Simulation summary

RPBE predicts that VS [#63] (same cell size and shape as VSe) has a net magnetic moment μ of 0.00 μB/atom. DFT (PBE) gives Tl3ClBr2 [#187] a C13 of 13.70 GPa, a C33 of 30.85 GPa, a C44 of 8.11 GPa, a Hill-averaged Poisson ratio of 0.352, a polycrystalline longitudinal elastic wave velocity vl of 1.991 km s⁻¹ and a vt (polycrystal) of 0.951 km s⁻¹. GFN1-xTB (tight binding) predicts that NbSi4C5 [#156] has an average volume per atom of 11.8 Å³ per atom. DFT (PBE) predicts that Hf3TiCN3 [#99] ((110) plane strained biaxially by +1%) has an electronic DOS in a window of about ±0.2 eV centered on the Fermi energy of 0.330 states/eV per atom, a total energy per atom referenced to zero strain of 4.073 meV atom⁻¹ and a mean biaxial stress (tension positive) of 5.580 GPa. DFT (PBE) predicts that BaSrZrPbO6 [#47] has a conduction-band effective mass of 0.29 m_0. DFT (PBE) predicts that Pt2CuIn [P4/mmm] (-2% uniaxial strain along [100]) has an electronic DOS in a window of about ±0.2 eV centered on the Fermi energy of 0.280 states/eV per atom, a total energy per atom referenced to zero strain of 2.171 meV atom⁻¹ and a tension-positive uniaxial stress of -2.326 GPa. HSE06 hybrid DFT predicts that Al2PAs [#160] (same cell size and shape as Ga2PAs) has a calculated energy band gap of 2.03 eV. DFT (PBE) gives ZrTaTi2Si4 [#25] an electronic DOS in a window of about ±0.2 eV centered on the Fermi energy of 0.527 states/eV per atom. WC gives mawbyite (H2PbFe2As2O10) a net magnetic moment μ of 0.53 μB/atom. EAM (force field) predicts that TaW2 [Fmmm] (-2.4% biaxial strain in the (001) plane) has an average volume per atom of 16.0 Å³ per atom. GFN1-xTB (tight binding) gives SnGeC14 [#111] a conduction-band effective mass of 0.47 m_0. DFT (PBEsol) gives Sn4Ge2Se3Te3 [P3m1] (+6.75% shear strain between [0001] and [11-20]) an average nearest-neighbor distance of 2.833 Å, a minimum distance from Te to its nearest neighbors of 2.817 Å and a longest center-to-vertex distance in the Te coordination polyhedron of 3.402 Å.